DFT results

r²SCAN+SOC run on Hf6C3N2O (P-1, #2), neutral Hf vacancy (next to 3 C and 3 N), 36-atom cell finished: density of states within about 0.4 eV of the Fermi level = 0.201 states/eV per atom
HSE06 run on NaZrS2 (R-3m), (11-20) surface, 5.4 Å film finished: density of states within about 0.2 eV of the Fermi level = 0.121 states/eV per atom
r²SCAN+SOC run on La2Pd2Sn (P4/mbm), (100) surface, 11.7 Å film finished: density of states within about 0.2 eV of the Fermi level = 0.527 states/eV per atom
r²SCAN+rVV10 run on PtCu6 (R-3) finished: density of states within about 0.4 eV of the Fermi level = 0.306 states/eV per atom
HISS run on CaGeO3 wollastonite (P-1), S substituting for O (site 8 of 9), 1 in 18 finished: calculated widest gap near the Fermi level = 6.086 eV, calculated gap between filled and empty levels = 6.086 eV
PBEsol run on Ni5Pd2Co2(100) slab (C2/m, #12), 5.1 Å film finished: density of states within about 0.2 eV of the Fermi level = 1.656 states/eV per atom, spin polarisation near the Fermi level = -79.51 %, largest spin moment on one atom = 2.092 μB
HSE06 run on CuPd4Sr2Si3 (P-4m2, #115), neutral Sr vacancy, 30-atom cell finished: density of states within about 0.4 eV of the Fermi level = 0.404 states/eV per atom
LDA run on Mg4BaGe3 (P4/mmm, #123), neutral Ge vacancy (5-fold site), 32-atom cell finished: density of states within about 0.4 eV of the Fermi level = 0.190 states/eV per atom
r²SCAN run on Zn3Be2SSe4 (Cm, #8), neutral Be vacancy (next to 2 S and 2 Se), 30-atom cell (remark: doubtful: the moment doesn't fit the electron count, so bands are partly filled on this k-mesh) finished: net spin moment of the cell = 0.728 μB, largest spin moment on one atom = 0.154 μB
r²SCAN+rVV10 run on Zr2N2O(100) slab (I4/mmm, #139), 12.0 Å film finished: surface energy = 1.2 J/m2
LDA run on AuKCl2(100) slab (C2/m, #12), 16.3 Å film finished: electron affinity = 3.2 eV
PBEsol run on Mn4GaAl5 (C2/m), (100) surface, 17.7 Å film finished: work function = 4.6 eV
SCAN run on ordered Zr0.5Ti0.5Se2, two-dimensional crystal finished: ionization energy = 5.6 eV
optB88-vdW run on AgCu7 (P-6m2, #187) finished: volume = 13 Å³/atom
r²SCAN run on Al4RhIr2Ti (R-3m, #166) (remark: not the ground state) finished: volume = 14 Å³/atom
HISS run on AgLiCl2 (I-42d, #122), neutral Li vacancy, 32-atom cell finished: calculated widest gap near the Fermi level = 4.390 eV, calculated gap between filled and empty levels = 0.000 eV, net spin moment of the cell = 1 μB, largest spin moment on one atom = 0.164 μB
PBEsol run on ordered Hf0.25Zr0.25Ti0.5N (R-3m, #166), N-site O (next to 3 Hf and 3 Ti), 6.25% O finished: density of states within about 0.4 eV of the Fermi level = 0.378 states/eV per atom
r²SCAN run on Ti8C5 (R-3m, #166), C-site Cl (site 2 of 3), 1 in 10 finished: lattice constant a = 6.204 Å, lattice constant c = 14.98 Å, mean distance from the doped site to its 6 nearest neighbours = 2.329 Å, change in volume per atom = 3.624 %
r²SCAN run on Ir2Cu2S5O (P1) (remark: doubtful: the cell and its end members may not have kept one structure) finished: energy of mixing from IrCuO3 and IrCuS3 in the C2/m structure = 52.60 meV/atom
M08-SO run on Zn3Cd5SeTe7 (Pmm2) finished: median energy of the optical transitions = 6.448 eV
HSE06 run on MoTi3C4 (R-3m, #166), neutral C vacancy (next to 6 Ti), 32-atom cell, from the pure elements (remark: doubtful: it includes the strain energy of another functional's geometry) finished: formation energy = 1.1 eV
HSE06 run on ordered BaNa0.5Li0.5TeF (P-4m2, #115) finished: volume = 26 Å³/atom
HSE06+D3 run on AlAsSiS (P3m1, #156), two-dimensional crystal, 3 layers (remark: doubtful) finished: ionization energy = 6.2 eV
r²SCAN run on Au2Y (I4/mmm, #139), Au-site In, 1 in 18 finished: substitution energy = 0.9 eV